Within r2SCAN+rVV10, the etch step (*Ge)GeH2(OH) + HCl(g) → *GeH + GeH2Cl(OH)(g) (HCl breaking the last Ge-Ge back bond) on Ge(111) with a single hydrogen atom chemisorbed on each first-layer germanium atom (1.25 nm² cell) is found to have a Ge-Cl distance at the transition state (a bond that the reaction forms) of 2.75 Å, a Ge-H distance at the transition state (a bond that the reaction forms) of 1.81 Å, a scissile Cl–H bond length in the transition structure of 1.86 Å, a TS bond distance of the Ge–Ge bond cleaved in the reaction of 2.83 Å and a ν_imag(TS) (lower bound) of 603 1/cm.